DFT results

crystal; system; functional; r_Pt–O (bond cleaved in the reaction) [angstrom]; Mayer bond order of the Pt–O bond broken in the reaction; r_Al–Cl (bond cleaved in the reaction) [angstrom]; Mayer bond order of the Al–Cl bond broken in the reaction; separation of the platinum and chlorine atoms between which the reaction forms a bond [angstrom]; Pt-Cl Mayer bond order (bond formed by the reaction)
transition state of the gas-phase ligand exchange Pt(acac)2 + Al(CH3)2Cl → Pt(acac)Cl + Al(acac)(CH3)2; "singlet path, step 2 of 2; acac: acetylacetonate"; ωB97X-D3(BJ); 2.02; 0.47; 2.40; 0.55; 2.29; 0.64